compound & symmetry & functional & electron effective mass [electron masses] \\
\hline
(H$_3$O)BF$_4$ & P-1 & r2SCAN+rVV10 & 0.61 \\
Cs$_4$OBrF & P2$_1$/m & r2SCAN+rVV10 & 0.45 \\
KPbCrF$_6$ & P-31c & r2SCAN+U & 1.50 \\
BaSrMnSe$_3$ & Cmcm & r2SCAN+rVV10 & 0.59 \\
half-Heusler HfIrSb & F-43m & DFT (r2SCAN) & 0.26 \\
BaGd$_2$NiO$_5$ & Immm & r2SCAN+U & 0.86 \\
C$_{13}$H$_{10}$CuN$_2$O$_4$ & P2$_1$ & r2SCAN+rVV10 & 11.00 \\
C12H10Br2N2Zn & P-1 & r2SCAN+rVV10 & 3.30 \\
RbNaB2Cl8 & R-3m & r2SCAN+rVV10 & 0.85 \\
orthorhombic germanium monosulfide & Pnma & r2SCAN+rVV10 & 0.34 \\
NaTl$_2$WF$_6$ & C2/m & r2SCAN+U & 0.48 \\
Rb$_2$YNpSe$_4$ & P2/m & r2SCAN+rVV10 & 0.50 \\